Simulation summary

Li-for-Ru substitution in amorphous Ru₅₀Ti₅₀, averaged over sites
functional: r2SCAN
remark: not checked against measurements; a learned potential made the glass; sites were chosen for an easy hop of the host's atom
binding energy of the solute–V_Ru pair at neighbouring sites (positive = bound): -0.30 eV

In on Ru's site in amorphous Ru37Ta37N26, mean over sites
functional: r2SCAN
remark: not checked against measurements; a learned potential made the glass; only 1 site gave a value; sites were chosen for an easy hop of the host's atom
binding energy of the solute–V_Ru pair at neighbouring sites (positive = bound): -0.40 eV

Pd-for-Ru substitution in amorphous Ru₅₀Ti₅₀, averaged over sites
functional: PBEsol on r2SCAN geometries
remark: not checked against measurements; a learned potential made the glass; sites were chosen for an easy hop of the host's atom
binding energy of the solute–V_Ru pair at neighbouring sites (positive = bound): 0.06 eV
E_m (hop into adjacent Ru vacancy): 0.42 eV